Formula	System	Theory	Remark	Ground-state partial charge on Ir from Bader analysis [e]	Ir Bader charge (core-hole state, incl. hole charge) [e]
bare Ir(111)	surface Ir atom (bonded to 9 Ir, and to F of the adsorbate; level with the adsorbate-free surface's top heavy atom; one of 3 alike) beside reacted SF6 (split into F3S (on Ir) and 3 × F (on Ir)), coverage 0.98 per nm²	r²SCAN on r²SCAN+rVV10 geometries	other products may be lower	0.30	0.12